Simulation summary

Compound  Symmetry  Functional  Lowest optical-branch frequency at the BZ center (negative for an imaginary mode) [cm-1]
CuGaC$_2$O$_6$  R$\bar{3}$  MACE-MPA-0 (machine-learned potential)  84.77
GaAlPSb  Pmm2  PET-OMat-S (machine-learned potential)  75.34